{"compound": "monoclinic Bi4SeS5", "space_group": "P21/m", "method": "DFT-PBEsol", "average distance d_avg from Se to the 3 nearest atoms [Å]": 2.844, "average distance d_avg from S to the 3 nearest atoms [Å]": 2.794}
{"compound": "orthorhombic hafnium titanate (HfTiO4)", "space_group": "P21212", "system": "titanium-site gallium, sublattice concentration 1/4", "method": "DFT-r2SCAN", "ΔE_sub [eV]": 6.33}